Ge5SSe2Te2 in I4mm, no. 107 / PBEsol / lowest optical phonon frequency at Γ (imaginary shown as negative) -103.0 cm⁻¹
rutile germania in P42/mnm, no. 136, shear strain of +5.4% between the [001] and [100] directions / MACE-MPA-0 (machine-learned potential) / lowest optical phonon frequency at Γ (imaginary shown as negative) 157.3 cm⁻¹
K3RbAu2Sb2 in Pm, no. 6 / MACE-MPA-0 (machine-learned potential) / lowest optical phonon frequency at Γ (imaginary shown as negative) 26.60 cm⁻¹
Pb4SnSTe4 in R-3m, no. 166, -1% (10-10) biaxial strain / PBEsol / lowest optical phonon frequency at Γ (imaginary shown as negative) 32.69 cm⁻¹